Calculated properties

CdTe [F-43m], shifted (110) antiphase boundary, after shear displacement parallel to the boundary plane, starting from the ideal structure / r2SCAN (remark: not checked against measurements) / fault energy per unit area 261 mJ/m²
InN [P6₃mc], intrinsic I2 fault on the (0001) plane, 2×10²⁰ h⁺/cm³ in the valence band / HSE06 on r²SCAN geometries (remark: not checked against measurements) / fault energy per unit area 99.8 mJ/m²
ZnS [F-43m], (111) CTB, rotation twin, 2% biaxial tensile strain in the plane / LDA on r²SCAN geometries (remark: not checked against measurements) / fault energy per unit area 11.0 mJ/m²
InAs [P63mc], prismatic stacking fault on (11-20), with a shift of 1/2[1-101] / PBEsol on r²SCAN geometries (remark: not checked against measurements) / fault energy per unit area 312 mJ/m²